Calculated properties

gallium nitride (GaN) (P4₂/mnm, no. 136) by Stillinger-Weber (force field) → ΔE relative to the WZ phase 226.1 meV atom⁻¹